DFT results

We ran PBEsol on HgZnS2 (P63mc) (on the lattice of HgZnSe2) and found that its average distance from each atom to its closest neighbor is 2.485 Å and its ⟨d⟩ from the S site to its 4 NNs is 2.554 Å.
We ran PBE on K4ZnP2 (R-3m) (+1% biaxial strain in the (0001) plane, other dimensions held) and found that its average distance from each atom to its closest neighbor is 2.855 Å, its shortest center-to-vertex distance in the Zn coordination polyhedron is 2.226 Å and its longest Zn bond length in the first coordination shell is 2.226 Å.
We ran PBE on Sc4Ga3BN8 (Pm) (on the lattice of In4Ga3BN8) and found that its average distance from each atom to its closest neighbor is 1.925 Å and its ⟨d⟩ from the Sc site to its 4 NNs is 2.127 Å.
We ran PBE on HfZr2TiO8 (Cmm2) (+2.4% biaxial strain in the (001) plane, other dimensions held) and found that its average distance from each atom to its closest neighbor is 2.042 Å, its shortest center-to-vertex distance in the Hf coordination polyhedron is 2.099 Å and its longest Hf bond length in the first coordination shell is 2.149 Å.
We ran PBE on FeAs (Pnma) (on the lattice of FeP) and found that its average distance from each atom to its closest neighbor is 2.229 Å and its ⟨d⟩ from the As site to its 8 NNs is 2.378 Å.
We ran PBEsol on Al2AsBi (P3m1) (on the lattice of Al2AsSb) and found that its average distance from each atom to its closest neighbor is 2.506 Å and its ⟨d⟩ from the Bi site to its 4 NNs is 2.648 Å.
We ran PBEsol on a free-standing 2D crystal of WMoSe4 and found that its average distance from each atom to its closest neighbor is 2.520 Å, its vertical distance between the top and bottom atoms is 3.339 Å, its length of lattice vector a is 3.272 Å, its cell length b is 5.668 Å and its ⟨d⟩ from the Se site to its 3 NNs is 2.521 Å.
We ran PBEsol on Ga3AlN4 (Pm) (-2.25% biaxial strain in the (001) plane, other dimensions held) and found that its average distance from each atom to its closest neighbor is 1.891 Å, its shortest center-to-vertex distance in the Ga coordination polyhedron is 1.908 Å and its longest Ga bond length in the first coordination shell is 1.934 Å.
We ran PBE on InTe2 (P-3m1) (+2% biaxial strain in the (001) plane, other dimensions held) and found that its average distance from each atom to its closest neighbor is 3.059 Å, its shortest center-to-vertex distance in the In coordination polyhedron is 3.059 Å and its longest In bond length in the first coordination shell is 3.059 Å.
When Mg4ZnO5 (R-3m) (+3% biaxial strain in the (10-10) plane, other dimensions held) is calculated with PBE, the average distance from each atom to its closest neighbor is 2.152 Å, the shortest center-to-vertex distance in the Zn coordination polyhedron is 2.176 Å and the longest Zn bond length in the first coordination shell is 2.219 Å.
When Cd3ZnSe4 (P3m1) (+4.5% shear strain between [11-20] and [1-100]) is calculated with PBE, the average distance from each atom to its closest neighbor is 2.602 Å, the shortest center-to-vertex distance in the Se coordination polyhedron is 2.487 Å and the longest Se bond length in the first coordination shell is 2.686 Å.
When CoRh2O4 (Fd-3m) (+2% biaxial strain in the (001) plane, other dimensions held) is calculated with r2SCAN, the average distance from each atom to its closest neighbor is 2.029 Å, the shortest center-to-vertex distance in the O coordination polyhedron is 2.014 Å and the longest O bond length in the first coordination shell is 2.075 Å.